First-principles data

r²SCAN gives W2Ag2CuAl3 (P4mm) (remark: doubtful: the average over energy may be far from the value at the Fermi level itself, and can even change the other way) a DOS within ~0.4 eV of EF of 0.549 states/eV per atom.
PBEsol gives tetragonal HfTiV6 (No. 99) (periodic 1/1 multilayer) a formation enthalpy of 0.05 eV per atom.
r²SCAN predicts that monoclinic Fe2Co2Ni3Pd3 (No. 7) (periodic 2/2 multilayer) has a net magnetic moment μ of 1.29 μB/atom.
PBEsol predicts that tetragonal TaMo4 (No. 87) has a mean atomic volume of 15.8 Å3/atom.